| Crystal | System | Method | Remark | ¹⁷⁷Hf HFC principal value Aii (lowest in magnitude) [MHz] | ¹⁷⁷Hf principal hyperfine coupling constant (middle by magnitude) [MHz] | Hafnium-177 hyperfine interaction tensor eigenvalue farthest from zero [MHz] |
|---|---|---|---|---|---|---|
| m-HfO2 | complex of the H interstitial and Y on the Hf site (H_i–Y_Hf), charge -1, spin 1/2, about C1 symmetry, nucleus: Hf with 7 O at 2.05 to 2.24 Å, 3.54 Å from the atom with the most spin | HSE06 | hardly checked against measurements for such a metal; this charge is never the stable one; the orbital term is left out, and may be large; the isotropic part lacks core polarization | 12.7 | 13.8 | 13.9 |